Crystal, Symmetry, System, Method, Remark, CBM depth below vacuum [eV]
Al2GaIn2As5(010) surface, Imm2, 6.2 Å thin film, DFT-r2SCAN, -, 4.76
Ga2NP(010) surface, Cm, 3.5 Å thin film, DFT-PBEsol, -, 3.31
Ni2La2O5(110) surface, P42/m, 9.3 Å thin film, DFT-HSE06, -, 1.60
Pt2SnO6, -, "V(Pt)⁰ in a sheet, 27-site supercell", DFT-r2SCAN, doubtful, 7.62
LuSF(11-20) surface, R-3m, 3.9 Å thin film, DFT-r2SCAN, -, 3.34
ZrCuNaTe3(100) surface, Pnma, 22.1 Å thin film, DFT-HSE06, -, 3.37
ScSeCl, Pmmn, "sheet, 1 layer", rVV10, -, 4.78
ZnLiKO2(110) surface, C2/m, 9.4 Å thin film, DFT-PBEsol, -, 1.92
platinum disulphide, Pbca, "ultrathin sheet, thickness of 3 layers", TPSS, -, 3.83
BiHgRbBr6(11-20) surface, P312, 3.7 Å thin film, DFT-HSE06, -, 3.20
BiSrSe2F, P4/nmm, "ultrathin sheet, 1L", vdW-DF-C09, -, 4.64
SnSrS2(010) surface, Cm, 5.9 Å thin film, MS2, -, 1.95